{"formula": "V4AlC3 MAX phase", "sg": "P63/mmc", "xc": "r2SCAN", "mean Bader basin volume V_Bader of V [Å³]": 8.8, "mean Bader basin volume V_Bader of Al [Å³]": 16.9, "mean Bader basin volume V_Bader of C [Å³]": 10.4}
{"formula": "Ca8PdPt2", "sg": "Cm", "xc": "r2SCAN", "orbital-resolved DOS at E_F for Ca 3d (eV⁻¹ per Ca atom)": 0.32, "orbital-resolved DOS at E_F for Pd 4d (eV⁻¹ per Pd atom)": 0.057, "orbital-resolved DOS at E_F for Pt 5d (eV⁻¹ per Pt atom)": 0.078}
{"formula": "YRhIn", "sg": "Pnma", "xc": "r2SCAN", "plasma frequency [eV]": 3.59, "Fermi-surface rms average of v_F [×10⁵ m/s]": 4.51, "bulk resistivity × electron mean free path [×10⁻¹⁶ Ω m²]": 18.1, "lowest plasma frequency ω_p [eV]": 2.23, "Drude plasma energy (maximum over directions) [eV]": 4.59, "ρλ product along the best axis [×10⁻¹⁶ Ω m²]": 11.1}
{"formula": "Au₅Pd₅Mn₂", "sg": "C2/m, monoclinic", "xc": "r2SCAN", "second-order elastic constant C11 [GPa]": 203, "second-order elastic constant C12 [GPa]": 138, "second-order elastic constant C13 [GPa]": 135, "second-order elastic constant C22 [GPa]": 197, "second-order elastic constant C23 [GPa]": 140, "second-order elastic constant C33 [GPa]": 201}
{"formula": "Ru₄MoSc₃", "sg": "P4/mmm, tetragonal", "xc": "r2SCAN", "first-neighbor distance r(Mo–Ru) [angstrom]": 2.67, "first-neighbor distance r(Sc–Ru) [angstrom]": 2.70}
{"formula": "Nb7Zn6", "sg": "R-3m", "xc": "r2SCAN", "unscreened plasma energy of the conduction electrons [eV]": 2.20, "lowest principal unscreened plasma frequency [eV]": 1.87, "lowest plasmon energy [eV]": 17.74, "total solar absorptance of an opaque surface [%]": 38, "VLT (10 nm film) [%]": 17, "spectral width of the indefinite-permittivity range [eV]": 0.00}
{"formula": "VTaCa₂O₆", "sg": "P1̄, triclinic", "xc": "r2SCAN+U", "second-order elastic constant C45 [GPa]": -2.5, "second-order elastic constant C46 [GPa]": -1.0, "second-order elastic constant C56 [GPa]": -2.1}
{"formula": "Ga₆PtRhBa₂", "sg": "R3̄m, rhombohedral", "xc": "r2SCAN", "Ga NQCC (absolute value) [MHz]": 40.1, "frequency of the uppermost Ga NQR line [MHz]": 21.1}
{"formula": "tetragonal CuSrO₂", "xc": "r2SCAN", "average volume per atom [Å³ per atom]": 13}
{"formula": "InPt₄Ho", "sg": "F4̄3m, cubic", "xc": "r2SCAN", "plasma frequency [eV]": 3.76, "Fermi-surface rms average of v_F [×10⁵ m/s]": 4.08, "bulk resistivity × electron mean free path [×10⁻¹⁶ Ω m²]": 14.7}
{"formula": "C₂₂H₂₀CoN₆O₁₀", "sg": "P1̄, triclinic", "xc": "r2SCAN+rVV10 shifted to the HSE06 gap", "n(589 nm) at 49° from the a axis": 1.47, "refractive index for 589 nm light polarised at an angle of 42° to the b-axis": 1.85, "589 nm refractive index for polarization 38° off the c-axis": 2.01}
{"formula": "C₁₂H₁₆CuN₄O₄", "sg": "P2₁/c, monoclinic", "xc": "r2SCAN+rVV10", "magnetic moment per atom [μB/atom]": 0.0}
{"formula": "CdYb₂Sb₂", "sg": "Cmc2₁, orthorhombic", "xc": "r2SCAN+rVV10", "mean Bader basin volume V_Bader of Yb [Å³]": 18.5, "mean Bader basin volume V_Bader of Cd [Å³]": 22.9, "mean Bader basin volume V_Bader of Sb [Å³]": 39.4}
{"formula": "InNaK₂As₂", "sg": "Ibam, orthorhombic", "xc": "r2SCAN+rVV10", "Na NQCC (absolute value) [MHz]": 1.78, "frequency of the uppermost Na NQR line [MHz]": 0.892, "EFG V_zz (In) [×10²¹ V/m²]": 1.53, "quadrupole asymmetry parameter for indium": 0.05, "In NQCC (absolute value) [MHz]": 28.6, "frequency of the uppermost In NQR line [MHz]": 4.76}
{"formula": "AlGa₃IrCa", "sg": "Pmma, orthorhombic", "xc": "r2SCAN", "D(E_F) [per eV per atom]": 0.21}
{"formula": "ZrZnCs₂S₄", "sg": "Fddd, orthorhombic", "xc": "r2SCAN+rVV10", "energy above the ground-state hull [meV/atom]": 69, "E_coh per atom [eV/atom]": 4.20, "calculated density [g/cm^3]": 3.56}